Computed values

the (100) FeCoNi surface (space group I4mm) (film thickness 6.1 Å) was studied in PBEsol, where its density of states within about 0.2 eV of the Fermi level equals 1.026 states/eV per atom, its spin polarisation near the Fermi level equals -66.93 % and its largest spin moment on one atom equals 2.841 μB.